First-principles data

According to rev-vdW-DF2, the sublimation Ga2(C5H10N)2H4(s) → Ga2(C5H10N)2H4(g) (C5H10N has SMILES C1CC[N-]CC1) (molecular crystal, space group P21/c, 2 formula units per primitive cell) (remark: this method missed its lab check on differences between like compounds; this functional's sublimation energies depend on the pseudopotentials) has a sublimation energy at 0 K without ZPE of 102.4 kJ/mol, a Δ_subH at 298 K of 97.9 kJ/mol, an intermolecular cohesive energy (molecules fixed in their crystal conformation) of 103.4 kJ/mol and a molecular relaxation energy (gas-phase minimum minus isolated molecule at its crystal geometry) of -1.0 kJ/mol.
According to r2SCAN-D4//rev-vdW-DF2, solid Mo(C5H4tBu)2(S2) (molecular crystal, space group P21/c, 4 formula units per primitive cell) (remark: the same calculation in rev-vdW-DF2 missed its lab check on differences between like compounds) has a sublimation energy at 0 K without ZPE of 129.5 kJ/mol, a heat of sublimation at 298 K (approximated as static energy − 2RT) of 124.5 kJ/mol and a DFT-D4 dispersion term in the electronic sublimation energy of 77.9 kJ/mol.
According to rev-vdW-DF2, solid Rh(C15H27Si)(C6H10) (C15H27Si has SMILES Cc1c(C)c([Si](C)(C)C(C)(C)C)[c-](C)c1C, C6H10 has SMILES C=C(C)C(=C)C) (molecular crystal, space group P-1, 2 formula units per primitive cell) (remark: this method missed its lab check on differences between like compounds; this functional's sublimation energies depend on the pseudopotentials) has a sublimation energy at 0 K without ZPE of 126.2 kJ/mol, a heat of sublimation at 298 K (approximated as static energy − 2RT) of 121.2 kJ/mol, an intermolecular cohesive energy (molecules fixed in their crystal conformation) of 129.1 kJ/mol and a molecular relaxation energy (gas-phase minimum minus isolated molecule at its crystal geometry) of -3.0 kJ/mol.
According to rev-vdW-DF2, solid Pt(C10H5F7NO)2 (C10H5F7NO has SMILES [O-]C(=Cc1ccccn1)C(F)(F)C(F)(F)C(F)(F)F) (molecular crystal, space group P21/c, 2 formula units per primitive cell, hypothetical packing copied from the Pd analogue) (remark: this method missed its lab check on differences between like compounds; this functional's sublimation energies depend on the pseudopotentials) has a sublimation energy at 0 K without ZPE of 163.2 kJ/mol, a heat of sublimation at 298 K (approximated as static energy − 2RT) of 158.3 kJ/mol, an intermolecular cohesive energy (molecules fixed in their crystal conformation) of 174.9 kJ/mol and a molecular relaxation energy (gas-phase minimum minus isolated molecule at its crystal geometry) of -11.7 kJ/mol.
According to rev-vdW-DF2, the sublimation 1/2 Ga2(C2H6NO)2(Me)4(s) → GaC4H12NO(g) (C2H6NO has SMILES CN(C)[O-]) (molecular crystal, space group P21/c, 2 formula units per primitive cell) (remark: this method missed its lab check on differences between like compounds; this functional's sublimation energies depend on the pseudopotentials) has a sublimation energy at 0 K without ZPE of 126.2 kJ/mol and a Δ_subH at 298 K of 118.1 kJ/mol.
At the r2SCAN-D4//rev-vdW-DF2 level, solid W(C5Me5)(CF3)(CO)3 (CF3 has SMILES F[C-](F)F) (molecular crystal, space group Pna21, 4 formula units per primitive cell) (remark: the same calculation in rev-vdW-DF2 missed its lab check on differences between like compounds) shows a sublimation energy at 0 K without ZPE of 105.4 kJ/mol, a heat of sublimation at 298 K (approximated as static energy − 2RT) of 100.5 kJ/mol and a DFT-D4 dispersion term in the electronic sublimation energy of 58.8 kJ/mol.
According to r2SCAN+rVV10//rev-vdW-DF2, solid C17H45GeN3Si4 (SMILES CC(C)(C)C1=[N+]([Si](C)(C)C)[Ge-]([N]([Si](C)(C)C)[Si](C)(C)C)[N]1[Si](C)(C)C) (molecular crystal, space group P21/c, 4 formula units per primitive cell) (remark: the same calculation in rev-vdW-DF2 missed its lab check on differences between like compounds) has a sublimation energy at 0 K without ZPE of 132.5 kJ/mol and a heat of sublimation at 298 K (approximated as static energy − 2RT) of 127.6 kJ/mol.
According to rev-vdW-DF2, solid Sn(S2CNEt2)2(Me)2 (molecular crystal, space group C2/c, 6 formula units per primitive cell) (remark: this method missed its lab check on differences between like compounds; this functional's sublimation energies depend on the pseudopotentials) has a sublimation energy at 0 K without ZPE of 150.3 kJ/mol, a Δ_subH at 298 K of 146.7 kJ/mol, an intermolecular cohesive energy (molecules fixed in their crystal conformation) of 165.3 kJ/mol and a molecular relaxation energy (gas-phase minimum minus isolated molecule at its crystal geometry) of -15.0 kJ/mol.
According to r2SCAN-D4//rev-vdW-DF2, solid Hf(C5H5)2(CH3Se)2 (CH3Se has SMILES C[Se-]) (molecular crystal, space group P41212, 4 formula units per primitive cell) (remark: the same calculation in rev-vdW-DF2 missed its lab check on differences between like compounds) has a sublimation energy at 0 K without ZPE of 110.8 kJ/mol, a Δ_subH at 298 K of 106.3 kJ/mol and a DFT-D4 dispersion term in the electronic sublimation energy of 62.3 kJ/mol.
According to r2SCAN+rVV10//rev-vdW-DF2, the sublimation 1/2 Zn2(C11H17)2(s) → ZnC11H17(g) (C11H17 has SMILES CCc1c(C)c(C)[c-](C)c1C) (molecular crystal, space group P-1, 2 formula units per primitive cell) (remark: the same calculation in rev-vdW-DF2 missed its lab check on differences between like compounds) has a sublimation energy at 0 K without ZPE of 243.1 kJ/mol and a heat of sublimation at 298 K (approximated as static energy − 2RT) of 238.2 kJ/mol.
At the r2SCAN+rVV10//rev-vdW-DF2 level, the sublimation 1/2 Hf2(C5H12N3)6Cl2(s) → HfC15ClH36N9(g) (C5H12N3 has SMILES CN(C)C(=[N-])N(C)C) (molecular crystal, space group P-1, 1 formula unit per primitive cell) (remark: the same calculation in rev-vdW-DF2 missed its lab check on differences between like compounds) shows a sublimation energy at 0 K without ZPE of 221.8 kJ/mol and a heat of sublimation at 298 K (approximated as static energy − 2RT) of 216.9 kJ/mol.
According to r2SCAN+rVV10//rev-vdW-DF2, solid Ga(py)Cl2H (molecular crystal, space group P-1, 4 formula units per primitive cell) (remark: the same calculation in rev-vdW-DF2 missed its lab check on differences between like compounds) has a sublimation energy at 0 K without ZPE of 113.6 kJ/mol and a heat of sublimation at 298 K (approximated as static energy − 2RT) of 108.6 kJ/mol.
At the r2SCAN+rVV10//rev-vdW-DF2 level, solid Os(C6H8)(C6H6) (C6H8 has SMILES C1=CCCC=C1) (molecular crystal, space group P212121, 4 formula units per primitive cell, hypothetical packing copied from the Ru analogue) (remark: the same calculation in rev-vdW-DF2 missed its lab check on differences between like compounds) shows a sublimation energy at 0 K without ZPE of 108.7 kJ/mol and a heat of sublimation at 298 K (approximated as static energy − 2RT) of 103.7 kJ/mol.
According to r2SCAN+rVV10//rev-vdW-DF2, the Mn(CO)5Br crystal (molecular crystal, space group Pnma, 4 formula units per primitive cell) (remark: the same calculation in rev-vdW-DF2 missed its lab check on differences between like compounds) has a sublimation energy at 0 K without ZPE of 91.4 kJ/mol and a Δ_subH at 298 K of 86.6 kJ/mol.
According to PBE0-D4//rev-vdW-DF2, solid Zr(C16H34N2O2)(OiPr)2 (C16H34N2O2 has SMILES CN(CCN(C)CC([O-])C(C)(C)C)CC([O-])C(C)(C)C) (molecular crystal, space group P-1, 2 formula units per primitive cell, hypothetical packing copied from the Ti analogue) (remark: the same calculation in rev-vdW-DF2 missed its lab check on differences between like compounds) has a sublimation energy at 0 K without ZPE of 109.4 kJ/mol, a heat of sublimation at 298 K (approximated as static energy − 2RT) of 104.4 kJ/mol and a DFT-D4 dispersion term in the electronic sublimation energy of 132.4 kJ/mol.
According to PBE0-D4//rev-vdW-DF2, solid Ta(NEt2)5 (molecular crystal, space group P1, 3 formula units per primitive cell, hypothetical packing copied from the Nb analogue) (remark: the same calculation in rev-vdW-DF2 missed its lab check on differences between like compounds) has a sublimation energy at 0 K without ZPE of 108.3 kJ/mol, a heat of sublimation at 298 K (approximated as static energy − 2RT) of 103.4 kJ/mol and a DFT-D4 dispersion term in the electronic sublimation energy of 132.0 kJ/mol.